First-principles data

bare (0001) face of ruthenium, reaction C3H8ClSi* → CH2* + C2H6ClSi* at a full inhibitor layer of chlorotrimethylsilane (bound by SiMe3Cl → SiC3H8Cl* + ½ H2; 2.5 per nm²), 1.57 nm² cell; transition-state theory on optB88-vdW//r2SCAN+rVV10 (remark: r2SCAN+rVV10 missed its lab check on layers' densities and losses; some of the layer's molecules broke further as it was packed; the products may lie far above their lowest places; with estimated vibrations); log10 of the reverse rate constant in s⁻¹ (250 °C): 10.4